DFT results

A C atom (in C6H17N2Si; bonded to 3 H and N; C-N 1.49 Å) of reacted SiMe2(NMe2)2 (split into C6H17N2Si (on N and Si) and H (on N)) on clean β-Si3N4(0001) surface (θ = 0.67 nm⁻²) was studied in r2SCAN ΔSCF on r2SCAN+rVV10 geometries (remark: not checked against measurements; the surface is metastable, as it has a lower form; other products may be lower), where its C 1s core-level binding energy minus that of C bonded to 3 H and one N in SiMe2(NMe2)2(g) equals -0.37 eV, its initial-state term of the carbon 1s core-level shift (CLS), taking carbon bonded to 3 H and N in an isolated (CH₃)₂Si[N(CH₃)₂]₂ molecule as zero equals 0.90 eV and its core-hole screening component of the C 1s XPS chemical shift (relative to C with 3 H and one N as bonded neighbors in SiMe2(NMe2)2 vapor) equals -1.27 eV.